{"formula": "F-adsorbed Cu(100) (θ = 1.0 F/nm², initially adsorbate-free surface)", "case": "1.01 nm² cell", "xc": "r2SCAN+rVV10", "number of broken back bonds in the cell": 0}
{"formula": "Br-substituted hydroxylated rutile SnO2(110) (4.7 terminal and 4.7 bridge-bonded OH per nm², 2.3 OH per nm² replaced by Br)", "case": "1.29 nm² cell", "xc": "r2SCAN+rVV10", "remark": "sensitive to the slab's thickness", "number of broken back bonds in the cell": 0}
{"formula": "HBr-modified α-MoO3(010) (1.5 molecules/nm² adsorbed on the bare surface)", "case": "1.29 nm² cell", "xc": "r2SCAN+rVV10", "remark": "the slab may be too thin", "number of broken back bonds in the cell": 0}
{"formula": "initially bare tetragonal SrTiO3(001), SrO-ended, after adsorbing 7.4 HCl per nm²", "case": "1.21 nm² cell", "xc": "r2SCAN+rVV10", "remark": "a rebuilt layer, which a real surface needn't reach", "number of broken back bonds in the cell": 21}
{"formula": "initially bare Ag(100), after adsorbing 18.1 O per nm²", "case": "1.33 nm² cell", "xc": "r2SCAN+rVV10", "remark": "a rebuilt layer, which a real surface needn't reach; the slab may be too thin", "number of broken back bonds in the cell": 68}
{"formula": "2×1-reconstructed Si0.5Ge0.5(100) surface, one H on each dimer atom, after it has adsorbed 4.9 HCl per nm²", "case": "1.23 nm² cell", "xc": "r2SCAN+rVV10", "remark": "a rebuilt layer, which a real surface needn't reach; one random arrangement of the alloy", "number of broken back bonds in the cell": 7}
{"formula": "GaAs(110) slab, initially bare, with H surface coverage of 1.5 atoms per square nanometre", "case": "1.35 nm² cell", "xc": "r2SCAN+rVV10", "number of broken back bonds in the cell": 0}